r2SCAN on r2SCAN+rVV10 geometries gives a Ti atom (bonded to 4 I, and to 3 O of the surface) of intact adsorbed TiI4 on hydroxylated α-Al2O3(0001), with 15.3 bridging OH per nm² (coverage 0.73 per nm²) (remark: less sure, as electrons probably drifted into a level that the hole pulls down) a Bader charge of Ti (with the core hole, counting its charge) of 1.59 e and an adsorbate's gain of Bader electrons with the core hole (which overstates the charge transfer) of 0.35.

PBEsol ΔSCF on r2SCAN+rVV10 geometries predicts that a Si atom (in C3H9Si; bonded to 3 C, and to N of the surface) of the adsorbed product of the step N-H* + SiMe3(NMe2) → N-SiMe3* + HNMe2 on aminated (001)-oriented monoclinic HfO2 with surface densities of 3.8 nm⁻² for bridging NH2 and 3.8 nm⁻² for bridging OH (adsorbed at a surface density of 0.95 × 10¹⁴ per cm²) (remark: not checked against measurements; the surface is metastable, as it has a lower form; the product may have lower forms) has a core-level Si 2p3/2 binding-energy shift (relative to Si bonded to N and 3 C in gaseous SiMe3(NMe2)) of -1.19 eV.

HSE06 gives substitutional N at the O site in low-density amorphous InGaZnO4 (ρ = 5.53 g/cm³) (O site, original bond lengths 1.96 Å (Zn), 2.05 Å (In), 2.07 Å (In), Fermi energy at the CBM, relative to ½N2 and ½O2) (remark: a learned potential made the glass; not checked against measurements, and a related check on crystals missed; a single hole may be bound too weakly; one site in one model) a formation energy (charge 0) of 4.37 eV.

DD-RSH-CAM predicts that a B substitutional on Ge (BGe) in cristobalite-like GeSe2 [I-42d] (remark: this method missed its lab check) has a transition level above valence band (+1/-1) of 0.64 eV and a transition level below conduction band (+1/-1) of 2.24 eV.

transition-state theory on RPBE//r2SCAN+rVV10 predicts that the reaction O-SiMe2(NMe2)* + H2O2 → O-SiMe(NMe2)(OMe)* + H2O (oxidant's insertion; following O-H* + SiMe2(NMe2)2 → O-SiMe2(NMe2)* + HNMe2; the grafted Si is bonded to one O of the surface) on low-cristobalite SiO2(101) with 4.9 single silanol groups per square nanometre (surface supercell of 1.63 nm²) (remark: not checked against measurements; a structure isn't fully relaxed) has a log10 of the rate of crossing the barrier in s⁻¹ (from the gas at 1 Torr, per free site, 100 °C) of -19.9, a log10 of the rate of crossing the barrier in s⁻¹ (from the gas at 1 Torr, per free site, 200 °C) of -15.3, a log10 of the rate of crossing the barrier in s⁻¹ (from the gas at 1 Torr, per free site, 300 °C) of -12.3, a log10 of the rate of crossing the barrier in s⁻¹ (from the gas at 1 Torr, per free site, 400 °C) of -10.2 and a log10 of the rate constant of crossing the barrier in s⁻¹ (from the adsorbed state, 100 °C) of -10.2.

RPBE//rev-vdW-DF2 gives the reaction cyclo[C(C(CH)(CH2))CCHC(CH2)CHCH]* + O* → cyclo[C(C(C)(CH2))CCHC(CH2)CHCH]* + OH* on Ru(10-15) (remark: not checked against measurements) a reaction energy (each species adsorbed separately) of 0.11 eV.

LAK on r2SCAN geometries predicts that an O atom (bonded to 1 In and 3 Zn; 2.42 Å from the defect) at interstitial H (charge +1; as a hydroxyl; nearest metals Zn at 2.3 Å, Zn at 2.5 Å, In at 2.6 Å, Zn at 2.9 Å and In at 2.9 Å) in amorphous In-Zn oxide (In:Zn = 1:1) (remark: such values missed their lab check; a learned potential made the glass) has a quadrupole coupling C_Q of ¹⁷O of 1.15 MHz.

PBE0-D3(BJ)/SMD//B3LYP-D4 gives silicon nitride Si-N hydrolysis (aqueous, H2PO4⁻-assisted, cluster model Si(NH2)3-NH2) (3 extra explicit H2O, [etchant] = 1 M, associative pathway) (remark: this method missed its lab check; in ωB97M-V/SMD it lies below a neighboring minimum, so is no barrier from that side) a Gibbs energy of the fourth transition state relative to the separated reactants (H transfer, 25 °C) of 0.4 kJ/mol and a Gibbs energy of the fifth transition state relative to the separated reactants (2 H transfers, 25 °C) of -15.9 kJ/mol.

ωB97M-V//ωB97X-D3(BJ) predicts that the gas-phase fragmentation reaction [RhH(PF3)3]⁺ → [PF3]⁺ + RhH(PF3)2 (remark: not checked against measurements) has a dissociation energy at 0 K of 4.74 eV.

r2SCAN-D4//ωB97X-D3(BJ) gives the gas-phase ion-pair formation e⁻ + ZrCl(NMe2) → ZrCl⁺ + NMe2⁻ + e⁻ (remark: not checked against measurements; a ground state's spin is unsure) a thermochemical threshold energy at 0 K of 10.10 eV.

PBEsol ΔSCF on HSE06 geometries predicts that an O atom (bonded to 1 Ga at 1.84 Å, 1 Zn at 2.01 Å and 2 In at 2.24 to 2.30 Å; 4.9 Å into the amorphous In3GaZn2O8 from the interface) in a stack of a-Al2O3-coated a-In3GaZn2O8 (remark: atoms' shifts narrowly missed their lab check; one small model of the interface) has a core-level O 1s binding-energy shift (relative to the mean line inside the amorphous In3GaZn2O8) of 0.49 eV, an initial-state part of the O 1s shift (relative to the mean line inside the amorphous In3GaZn2O8) of 0.39 eV and a final-state (screening) part of the O 1s shift (relative to the mean line inside the amorphous In3GaZn2O8) of 0.10 eV.

HSE06 gives the Al interstitial (Al_i) in α-SnO [P4/nmm] (remark: this charge state isn't settled) a distance from the Al atom to its nearest neighbour, O (charge +1) of 1.86 Å.

PBEsol ΔSCF on r2SCAN+rVV10 geometries predicts that a Si atom (in I2Si; bonded to 2 I, and to Si of the surface) of reacted SiI4 (split into I2Si (on Si) and 2 × I (on Si)) on bare Si(100), with buckled dimers (p(2×2)) (coverage 0.85 per nm²) (remark: not checked against measurements; other products may be lower) has a core-level Si 2p3/2 binding-energy shift (relative to Si bonded to 4 I in gaseous SiI4) of -2.98 eV.

ωB97M-V//ωB97X-D3(BJ) predicts that the gas-phase dissociative ionization e⁻ + WO2I2 → WOI2 + O⁺ + 2 e⁻ (remark: not checked against measurements) has a thermochemical threshold energy at 0 K of 20.53 eV.

harmonic transition-state theory on r2SCAN+rVV10//rev-vdW-DF2 gives the dissociation of adsorbed Cu(CH3C(O)CHC(CH2)O)(P(CH3)3) into Cu(P(CH3)3)* and CH3C(O)CHC(CH2)O* on Cu(111) (remark: the same calculation in rev-vdW-DF2 missed its lab check on barriers) a log10 of the forward rate constant in s⁻¹ (200 °C) of 8.4, a log10 of the forward rate constant in s⁻¹ (300 °C) of 9.1, a log10 of the forward rate constant in s⁻¹ (400 °C) of 9.5 and a log10 of the backward rate constant in s⁻¹ (300 °C, per site at unit coverages) of 12.6.

HSE06-D3//r2SCAN+rVV10 predicts that F2 on a Ge(100)-(2×1) slab whose dimer atoms each carry one H (coverage 0.78 per nm², reacted: split into HF (with H from the surface, unbound) and F (on Ge), 1 F-F bond opened) (remark: not checked against measurements) has a reactive adsorption energy from the gas (negative if exothermic) of -6.52 eV.